First-principles data

crystal	symmetry	case	functional	result
Cd5Hg2S6Se	R3m	-	PET-OMat-S+D3(BJ) (machine-learned potential)	Voigt–Reuss–Hill shear modulus 16.16 GPa; Young's modulus E in the Hill approximation 44.27 GPa; stiffness matrix element C11 83.87 GPa; stiffness matrix element C12 45.21 GPa; stiffness matrix element C13 40.85 GPa; stiffness matrix element C33 88.17 GPa
Ca$_{2}$AlNbO$_{6}$	Fm$\bar{3}$m	at the lattice parameters of Sr$_{2}$AlNbO$_{6}$	PBEsol	Voigt–Reuss–Hill shear modulus 94.84 GPa; Young's modulus E in the Hill approximation 235.7 GPa; stiffness matrix element C11 277.4 GPa; stiffness matrix element C12 90.56 GPa; stiffness matrix element C44 95.80 GPa